Formula  Symmetry  Functional  Remark  Result
MnSb4  Fmmm  DFT-PBEsol  -  density 6.933 g/cm³; mean distance to the nearest neighbour 2.749 Å; lattice constant a 6.305 Å; lattice constant b 6.393 Å; lattice constant c 12.88 Å; mean distance from the Sb site to its 8 nearest neighbours 3.080 Å
Mo4CrMn3  P4/mmm  DFT (r2SCAN)  doubtful  density 8.839 g/cm³; mean distance to the nearest neighbour 2.628 Å; lattice constant a 3.031 Å; lattice constant c 12.28 Å; mean distance from the Mo site to its 8 nearest neighbours 2.637 Å